Task: estimate the DFT (PBEsol) result for a (100) thin film of BaPRuZn (about 8 Å thick (on the ordered crystal's own axes), with Os for the outermost Ru).
Answer: work function 2.9 eV